{"compound": "W2TiC2Si", "space_group": "Amm2", "method": "r2SCAN", "formation energy [eV per atom]": -0.16}
{"compound": "Sc3Ti3W2Zn4", "space_group": "I4/mmm", "method": "LDA", "remark": "doubtful: it includes the strain energy of another functional's geometry", "formation energy [eV per atom]": -0.10}
{"compound": "NbVN2", "space_group": "P-6", "method": "rev-vdW-DF2", "remark": "doubtful: it includes the strain energy of another functional's geometry", "formation energy [eV per atom]": -1.30}
{"compound": "Cu2CdSiSTe2Se", "space_group": "Cm", "method": "TPSS", "remark": "doubtful: it includes the strain energy of another functional's geometry", "formation energy [eV per atom]": -0.22}
{"compound": "Mg3CdS4", "space_group": "Cmmm", "method": "PBEsol+D3(BJ)", "formation energy [eV per atom]": -1.50}
{"compound": "BaIrNiAg", "space_group": "R3m", "method": "r2SCAN", "formation energy [eV per atom]": 0.02}
{"compound": "HRhSe2", "space_group": "Pmn21", "method": "r2SCAN+D3(BJ)", "formation energy [eV per atom]": -0.30}
{"compound": "InGa5BP7", "space_group": "R3m", "method": "HSE06", "formation energy [eV per atom]": -0.33}
{"compound": "CaZn4", "space_group": "I4/mmm", "method": "r2SCAN", "formation energy [eV per atom]": -0.24}
{"compound": "LaFBrI", "space_group": "R3m", "method": "rVV10", "formation energy [eV per atom]": -2.89}
{"compound": "TiVMoIr", "space_group": "F-43m", "method": "HSE06", "remark": "doubtful: it includes the strain energy of another functional's geometry", "formation energy [eV per atom]": -0.66}
{"compound": "MnFe2Al3", "space_group": "P4/mmm", "method": "HSE06", "formation energy [eV per atom]": 0.06}